DFT (r2SCAN) run on HfV [Pm-3m] finished: ν (Hill average) = 0.224, longitudinal sound speed in the polycrystalline material = 4.686 km s⁻¹, S-wave velocity of the polycrystalline material = 2.794 km s⁻¹, Debye temperature from elastic constants = 346.8 K
r2SCAN+rVV10 run on Ca4BiTe2I [I4/mmm], (100) face, 15.8 Å film finished: E_vac − E_VBM = 4.14 eV
DFT (r2SCAN) run on SrGa2Se2Te2 [Cccm], Se-site I (ISe), 1 in 8 finished: a = 6.618 angstrom, cell length b = 11.40 angstrom, unit-cell edge length c = 11.59 angstrom, average distance from the dopant site to its 2 nearest neighbors = 2.838 angstrom, relative change in mean atomic volume = 1.553 %
PBEsol+DMFT run on ilmenite-type LiNbO3 [R-3] finished: largest paramagnetic-state d-shell local moment at long times = 0.000 μB, largest unscreened (instantaneous) d-shell local moment = 1.365 μB
rev-vdW-DF2 run on Ti2FePt [P4/mmm] (remark: doubtful: it includes the strain energy of another functional's geometry) finished: heat of formation = -0.65 eV/atom
DFT (r2SCAN) run on zinc-blende GaN [F-43m], Ga-site Cr (CrGa), 1 in 27 finished: total spin magnetic moment of the cell = 2.963 μB, max. atomic spin moment m_s = 2.440 μB
hybrid DFT (HSE06) run on SnSi5C6 [Pmm2] finished: calculated widest gap in the density of states around E_F = 1.702 eV, calculated energy of the lowest unoccupied state relative to the highest occupied state = 1.702 eV
DFT-PBEsol run on CrOCl, N substituting for O in a sheet, 25% N (remark: doubtful) finished: work function = 6.02 eV